With r2SCAN+rVV10, we obtain for 2H-WS2 [P63/mmc] (at 600 K) a median group velocity v_g of the heat carriers in the direction of maximum thermal conductivity of 2.4 km/s and a median relaxation time τ of the heat carriers in the direction of maximum thermal conductivity of 33 ps.

With r2SCAN+rVV10, we obtain for trigonal Nd2TeS2 [P-3m1] (at 300 K) a 50% thermal conductivity accumulation frequency at 100 nm grain size of 61 cm^-1 and a 90% thermal conductivity accumulation frequency at 100 nm grain size of 118 cm^-1.

Calculations on tetragonal Mo3B2 [P4/mbm] with r²SCAN yield a ρ (I ∥ a) at 300 K of 19 uOhm cm and a ρ (I ∥ c) at 300 K of 28 uOhm cm.

Calculations on monoclinic C4H4BrCsN2O3 [P2_1/c] with r2SCAN+rVV10 (remark: without LO-TO splitting) yield a highest Γ-point phonon frequency of 3293 cm^-1.

Calculations on triclinic V2NbO6 [P1] with r2SCAN+U yield a heat of formation of -2.64 eV per atom.

With HSE, we obtain for orthorhombic Cu2SrSiS4 [I222] an ε_∞ of 5.49, an index of refraction (n) of 2.34, a double refraction of 0.128, a normal-incidence reflectivity from ε_∞ of 0.162 and an electronic polarizability of 23.2 Å³ per formula unit.

Calculations on fergusonite lanthanum orthoniobate [C2/c] (at 300 K) with r²SCAN yield a lattice thermal conductivity κ_L of 2.8 W/(m K), an isotopically pure κ_ph of 2.8 W/(m K), a lattice thermal conductivity including grain-boundary scattering (100 nm grains) of 2.4 W/(m K), a phonon thermal diffusivity D_ph of 1.2 mm²/s, a volumetric heat capacity at constant volume of 2.31 MJ/(m³ K) and a mode-heat-capacity-weighted average anharmonic linewidth as a percentage of frequency of 3.3.

Calculations on electrons in CaSO4 [P6422] with HSE06+SOC yield a thermopower S with 1e+18 carriers/cm³ at 900 K of -578 μV/K, a thermopower S with 1e+19 carriers/cm³ at 900 K of -380 μV/K, a thermopower S with 1e+20 carriers/cm³ at 900 K of -192 μV/K and a thermopower S with 1e+21 carriers/cm³ at 900 K of -63 μV/K.

Calculations on holes in BiMgVO5 [P21/c] with r2SCAN+SOC yield a thermopower S with 1e+18 carriers/cm³ at 300 K of 760 μV/K, a thermopower S with 1e+19 carriers/cm³ at 300 K of 562 μV/K, a thermopower S with 1e+20 carriers/cm³ at 300 K of 364 μV/K and a thermopower S with 1e+21 carriers/cm³ at 300 K of 167 μV/K.

Calculations on tavorite lithium iron fluorosulphate with HSE yield an ε_∞ of 2.51, an index of refraction (n) of 1.58, a double refraction of 0.032, a normal-incidence reflectivity from ε_∞ of 0.051 and an electronic polarizability of 7.29 Å³ per formula unit.

Calculations on orthorhombic CuPF7 [Imma] with r²SCAN yield a lattice vibrational free energy at 50 K of 71 meV/atom, a lattice vibrational free energy at 100 K of 68 meV/atom, a lattice vibrational free energy at 200 K of 56 meV/atom, a lattice vibrational free energy at 298 K of 38 meV/atom, a lattice vibrational free energy at 600 K of -55 meV/atom and a lattice vibrational free energy at 1000 K of -231 meV/atom.

Calculations on electrons in Ca(HF2)2 [Fddd] with HSE06+SOC yield a thermopower S with 1e+18 carriers/cm³ at 600 K of -511 μV/K, a thermopower S with 1e+19 carriers/cm³ at 600 K of -315 μV/K and a thermopower S with 1e+20 carriers/cm³ at 600 K of -137 μV/K.